Simulation summary

NbW3Se2S6 in Pm by r2SCAN (remark: doubtful: it includes the strain energy of another functional's geometry) -> ΔE_mix vs. Pm NbW3Se8 and Pm NbW3S8 -8.101 meV/atom
NbS5Se3W3 in Pm by rev-vdW-DF2 (remark: doubtful: the cell and its end members may not have kept one structure) -> ΔE_mix vs. Pm NbW3Se8 and Pm NbW3S8 -3.842 meV/atom